Calculated properties

Q: What does r2SCAN+rVV10//rev-vdW-DF2 give for the surface reaction CO$_2$_ads → CO_ads + O_ads on single-crystal Pt(111) (remark: not checked against measurements)?
A: The ΔE$_{rxn}$ (species adsorbed separately) is -0.17 eV.